Calculated properties

Diffusion of interstitial Br in Rh (No. 225) (highest TS for 3D diffusion, Br coordination: 6 Rh, off-lattice host Rh) was studied in DFT-r2SCAN, where its vibrational quantum of Br for the lower of two modes orthogonal to the reaction coordinate (rigid host) equals 37 meV and its higher Br vibrational frequency ħω normal to the jump path in a rigid host lattice equals 43 meV.

Interstitial Br in NiAl (Pm-3m) (most stable site, Br next to 4 Ni and 4 Al) was studied in DFT-r2SCAN, where its Br vibrational energy ħω (lowest of three modes, frozen host lattice) equals 26 meV, its second-lowest of the three local vibrational mode energies of Br (host atoms fixed) equals 27 meV and its highest Br vibrational frequency ħω in the rigid-lattice approximation equals 35 meV.